Simulation summary

SevenNet-l3i5 (machine-learned potential) run on Cu2Ag2Co3 (I4mm) finished: bulk modulus K = 146 GPa
MACE-MPA-0 (machine-learned potential) run on In2Au5Cu (Pmm2) finished: bulk modulus K = 104 GPa
vdW-DF-C09 run on Au3V (Pm-3m), on the lattice of VRh3 finished: bulk modulus K = 471 GPa
PET-MAD-S 1.6+D3(BJ) (machine-learned potential) run on K2CaCl4 (I4/mmm) finished: bulk modulus K = 22 GPa
optB88-vdW run on Pb2H6Zn (P2_1/c) finished: bulk modulus K = 12 GPa
hybrid DFT (HSE06) run on PdIrScB2 (I-4m2), on the lattice of ScIrCoB2 finished: bulk modulus K = 328 GPa
DFT (PBEsol) run on ZrPd (P4/nmm) finished: bulk modulus K = 138 GPa
DFT-LDA run on IrRuO4 (Pmn2_1) finished: bulk modulus K = 322 GPa
MACE-MPA-0 (machine-learned potential) run on MgGeAl2In2Se8 (Cm) finished: bulk modulus K = 54 GPa
SevenNet-l3i5 (machine-learned potential) run on BiSnAu2 (P3m1) finished: bulk modulus K = 71 GPa
PET-MAD-S 1.6 (machine-learned potential) run on HgPb3S4 (P4/mmm) finished: bulk modulus K = 58 GPa
DFT (PBEsol) run on MnFe2B4 (Immm) finished: bulk modulus K = 282 GPa
SevenNet-0 (machine-learned potential) run on BeCaPH (P3m1) finished: bulk modulus K = 70 GPa
DFT (r2SCAN) run on Al2ZnB6 (P6/mmm) finished: bulk modulus K = 195 GPa
DFT (PBEsol) run on In4Cr2Ca (I4/mmm) (remark: not the ground state) finished: bulk modulus K = 59 GPa
PET-OMat-S (machine-learned potential) run on Sn2CuNi2 (P3m1) finished: bulk modulus K = 119 GPa